dissociation of adsorbed PF₃ into PF₂* and F* on Si-terminated Mo₅Si₃(110) / harmonic transition-state theory on RPBE//rev-vdW-DF2 / log10 k_f(200 °C) in s⁻¹: 3.5 / log10 k_f(300 °C) in s⁻¹: 5.0 / log10 k_f(400 °C) in s⁻¹: 6.2 / log10(k_rev/s⁻¹) at 300 °C, per site at unit coverages: -4.3 / log10 of the reactive sticking coefficient at 300 °C: -6.9
orthorhombic AlCu₃ (Pmmn, #59), free-standing 0.89 nm thick (001) film, a shorter than b, 8 atomic layers, Al/Cu-terminated on both faces, cut 0.77 Å above the next Cu layer / r2SCAN (remark: not checked against measurements) / E − E_bulk per atom at 0 K: 0.246 eV per atom / (E − E_bulk)/A at 0 K (A the nominal surface area): 1.46 J/m²